First-principles data

With DD-r2SCAN, we obtain for Ni on the Hf site in monoclinic hafnia in P2_1/c (net magnetization 1 μB (q = -1), 2 μB (q = -2)) (remark: the spin is unsure; such values missed their lab check) a vertical emission energy if radiative (electron capture at charge -1) of 3.70 eV and a vertical photoionization energy (electron release from charge -2) of 5.94 eV. With ωB97M-V/C-PCM//B3LYP-D4, we obtain for the aqueous oxidation of the Si-Ge bond of Si(GeH3)(OH)2-GeH3 (a cluster model of SiGe) by H2O2 with F⁻ (3 further explicit waters, etchant at 1 mol/L, its parts already together, multistep oxidation) (remark: this method missed its lab check; the change with temperature is unreliable; ωB97M-V's barriers for Ge and SiGe are far above those from measured etch rates) a log10 of the Eyring rate per bond in s⁻¹ (80 °C, 1 mol/L of preassociated etchant) of 5.2. With r2SCAN, we obtain for an O atom (bonded to 1 Ga and 3 Zn; 3.39 Å from the defect) at an O vacancy holding one H (charge +1; as H on metal; the missing O was bonded to 2 In and 2 Zn; nearest metals In at 2.2 Å, Zn at 2.3 Å, Zn at 3.2 Å, In at 3.3 Å and Ga at 3.5 Å) in amorphous InGaZnO4 of low density (5.24 g/cm³) (remark: such values missed their lab check; a learned potential made the glass; includes a lasting rearrangement of the glass) a quadrupole coupling C_Q of ¹⁷O of -2.96 MHz and a field-gradient asymmetry η of 0.16. Calculations on a cluster of 3 Ti atoms on α-cristobalite SiO2(101) with 4.9 surface F per nm² with r2SCAN+rVV10 (remark: this method missed its lab check; reactions weren't searched for, so a lower one may exist) yield an energy of a form that breaks surface bonds, relative to the lowest intact form of -3.26 eV. Calculations on an O atom (bonded to 1 In and 3 Zn at 1.94 to 2.18 Å) in non-crystalline In–Ga–Zn oxide with [In]:[Ga]:[Zn] = 2:1:1 (non-defective cell, melt-quench realization 3) with r2SCAN with semicore states (remark: such values missed their lab check; a learned potential made the glass) yield a quadrupole coupling C_Q of ¹⁷O of -1.80 MHz. Calculations on a recoiling Si atom in Si in Fd-3m (bonded to 4 Si, 144-atom cell at 0 K, kicked along [0.69 1 -0.38], 54° from pointing at a bonded neighbour, on a line that passes 1.2 Å from the Si atom 4.3 Å ahead) with r2SCAN molecular dynamics yield a farthest excursion of the struck atom (after a recoil of 6.91 eV) of 2.18 Å, a farthest excursion of the struck atom (after a recoil of 8.29 eV) of 2.55 Å, a farthest excursion of the struck atom (after a recoil of 9.95 eV) of 3.02 Å, a farthest excursion of the struck atom (after a recoil of 10.9 eV) of 3.34 Å and a farthest excursion of the struck atom (after a recoil of 11.9 eV) of 5.02 Å. With r2SCAN+rVV10//rev-vdW-DF2, we obtain for the reaction Rh(CH2CHCHCH2)(Cp)* + O* → Rh(Cp)* + CH2CHCHCH2O* on Rh(111) (remark: the same calculation in rev-vdW-DF2 missed its lab check; DFT didn't follow the whole path; the slab's lower magnetic state isn't used) an activation barrier from the separately adsorbed reactants of 2.27 eV. Calculations on a stack of monoclinic HfO2(010) between Pt(111) electrodes (interface 1) with r2SCAN (remark: one small model of the interface) yield an areal density of Pt-Hf bonds from electrode to oxide of 6.6 per nm², a mean length of Pt-Hf bonds from electrode to oxide of 2.91 Å, an areal density of Pt-O bonds from electrode to oxide of 7.5 per nm² and a mean length of Pt-O bonds from electrode to oxide of 2.08 Å. Calculations on the splitting of surface-bound HfNF into surface-bound HfF and one nitrogen adatom on the hafnium/nitrogen-terminated (100) face of HfN with optB88-vdW//rev-vdW-DF2 (remark: the same calculation in rev-vdW-DF2 missed its lab check; the saddle has no imaginary mode on a rigid slab; the program warned about an electronic state) yield an activation barrier from the adsorbed reactant of 3.15 eV. Calculations on CH3CH2OH* → CH2CH2OH* + H* on Ru(0001) with harmonic transition-state theory on optB88-vdW//rev-vdW-DF2 (remark: the same calculation in rev-vdW-DF2 missed its lab check on barriers) yield a log10 of the forward rate constant in s⁻¹ (200 °C) of 5.8, a log10 of the forward rate constant in s⁻¹ (300 °C) of 6.9, a log10 of the forward rate constant in s⁻¹ (400 °C) of 7.7, a log10 of the backward rate constant in s⁻¹ (300 °C, per site at unit coverages) of 6.1 and a log10 of the reaction probability per collision from the gas (300 °C) of -2.1. Calculations on Si3H8/Cu(111), clean surface (molecularly adsorbed at 1.14 per nm²) with r2SCAN+rVV10 (remark: partly dissociated, with a bond stretched by over 18%; some Bader basins are ill defined) yield a net Bader charge on the adsorbate of 0.04 e. With PBEsol + dilute-defect thermodynamics, we obtain for rhodium silicide (Rh2Si) in Pnma (0.2 at.% Rh-rich) (remark: the same calculation in r2SCAN missed its lab check on diffusion in compounds; a lower path may exist) an effective activation energy at 300 °C of diffusion by the Rh antisite-vacancy pair, formation plus migration (along a) of 3.30 eV and an effective activation energy at 300 °C of diffusion by the divacancy, formation plus migration (along a) of 3.90 eV. Calculations on Mn on the Ga site in β-gallium(III) oxide (charge +1, spin 3/2, on the Ga site with 6 O at a mean 2.00 Å, about Cs symmetry, nucleus: Ga with 4 O at 1.82 to 1.89 Å, 3.31 Å from the atom with the most spin) with HSE06 (remark: the isotropic part lacks core polarization) yield an isotropic ⁶⁹Ga hyperfine coupling a of 7.00 MHz and an axial ⁶⁹Ga hyperfine coupling b (A∥ = a + 2b) of 0.87 MHz. With ωB97M-V/SMD//B3LYP-D4 with no outer waters, we obtain for [Zr(CO3)(OH)2(H2O)3]⁰(aq) (pentagonal bipyramidal, singlet, ligand bound by 2 O; ligand, in any protonation state: carbonate) an intrinsic atomic orbital charge on Zr of 1.74 e, an intrinsic atomic orbital charge on the CO3 ligand of -1.36 e, a mean intrinsic atomic orbital charge per water ligand of 0.18 e, a mean intrinsic atomic orbital charge per hydroxide ligand of -0.46 e and an intrinsic atomic orbital charge on the most positive H of 0.440 e. With r2SCAN+rVV10//rev-vdW-DF2, we obtain for the reaction AlH3Br* + ScBr2* → AlH2Br* + ScHBr2* on Al/Sc-terminated Al3Sc(111) (remark: the same calculation in rev-vdW-DF2 missed its lab check; a lower minimum lies just before the saddle; further bonds break past the saddle; the top lies below the separated reactants or products) an activation barrier from the separately adsorbed reactants of -0.08 eV. Calculations on the gas-phase dissociative ionization e⁻ + BMe2(PH3) → BMe(PH3)⁺ (rearranged) + CH3 + 2 e⁻ with PBE0-D3(BJ)//ωB97X-D3(BJ) (remark: not checked against measurements; a structure keeps a stray imaginary mode) yield a thermochemical threshold energy at 0 K of 9.74 eV. Calculations on the gas-phase dissociation Si(NEt2)⁻ → Si⁻ + NEt2 with ωB97M-V//ωB97X-D3(BJ) (remark: not checked against measurements; a ground state's spin is unsure; more diffuse functions might bind the anion more) yield a dissociation energy at 0 K of 2.67 eV. Calculations on the complex formed by Ti on the In site and a native O interstitial in bixbyite indium(III) oxide in Ia-3 (charge 0, spin 1/2, on the In site with 6 O at a mean 2.19 Å, about C1 symmetry, nucleus: Ti with 7 O at 1.85 to 2.23 Å, part of the defect, 1.85 Å from the atom with the most spin) with r2SCAN on HSE06 geometries (remark: transition-metal guests' couplings missed their lab check; this charge is never the stable one; much of the isotropic part may be the PAW potential's error; the orbital term is left out, and may be large; in a test radical the isotropic part was over 25% off the all-electron value) yield an isotropic ⁴⁷Ti hyperfine coupling a of 6.43 MHz. Calculations on a H interstitial defect in α-aluminum oxide in R-3c (charge state +1, free-carrier scattering neglected, directionally averaged) with r2SCAN + T-matrix and Boltzmann transport (remark: this method missed its lab check on dopants that give free carriers; the defect's scattering is probably a little low) yield a lattice thermal conductivity at 300 K (1e17 defects/cm³) of 39.5 W/(m K), a lattice thermal conductivity at 300 K (1e18 defects/cm³) of 39.5 W/(m K), a lattice thermal conductivity at 300 K (1e19 defects/cm³) of 39.2 W/(m K), a lattice thermal conductivity at 300 K (1e20 defects/cm³) of 36.4 W/(m K) and a lattice thermal conductivity at 300 K (1e21 defects/cm³) of 25.7 W/(m K). With optB88-vdW//rev-vdW-DF2, we obtain for the reaction Ta(CH3O)3(NH3)* → Ta(CH3O)3* + NH3* on N-terminated ε-TaN(10-11) (remark: this method puts whole depositions too far uphill) a reaction energy (each species adsorbed separately) of -0.74 eV. With r2SCAN, we obtain for W on Hf's site in HfZrO4 in Pc (polar orthorhombic phase, Hf and Zr in alternate (001) planes, charge +2) (remark: such values missed their lab check) an initial-state O 1s binding-energy shift from the perfect crystal (one atom 3.4 Å from the defect's centre) of 0.28 eV and an initial-state O 1s binding-energy shift from the perfect crystal (one atom 3.6 Å from the defect's centre) of 0.28 eV. Calculations on the elementary step SiCl3N(CH3)2* → N(CH3)2* + SiCl3* on Ni-terminated δ-phase Ni2Si(100) (b < a < c setting) with RPBE//rev-vdW-DF2 (remark: not checked against measurements) yield a reaction energy (each species adsorbed separately) of -0.45 eV. Calculations on ZrO2:Dy (18.8 cat%) in the monoclinic P21/c phase with compensating V_O on 4.69% of sites (no applied stress, one SQS realization with cell contents Zr26Dy6O61) with PBEsol (remark: not checked against measurements) yield a mean optical permittivity of 5.03. Calculations on splitting of chemisorbed CH3CCH into adsorbed CH2CCH and a hydrogen adatom on Al-terminated RuAl(100) with harmonic transition-state theory on RPBE//rev-vdW-DF2 yield a log10 of the backward rate constant in s⁻¹ (300 °C, per site at unit coverages) of 1.7 and a log10 of the reaction probability per collision from the gas (300 °C) of -8.8.